Computed values

- tetragonal B$_{2}$AsSb (P$\bar{4}$m2), -0.75% uniaxial strain along [001]: PBEsol on HSE06 bands + spin-orbit coupling (remark: doubtful) mean mobility of electrons over crystal directions at 300 K 1123 cm² V⁻¹ s⁻¹, electron mobility μ$_{e}$ in the loading direction at T = 300 K 215.3 cm² V⁻¹ s⁻¹, average electron mobility perpendicular to the stress at 300 K 1578 cm² V⁻¹ s⁻¹, hole mobility μ$_{h}$ at 300 K (averaged over directions) 2259 cm² V⁻¹ s⁻¹, 300 K mobility of holes in the loading direction 2322 cm² V⁻¹ s⁻¹, mean hole mobility transverse to the applied stress at 300 K 2228 cm² V⁻¹ s⁻¹
- orthorhombic Cs$_{2}$Ag$_{2}$TiTe$_{4}$ (C222): LDA hole effective mass (harmonic mean over directions) 0.547 m0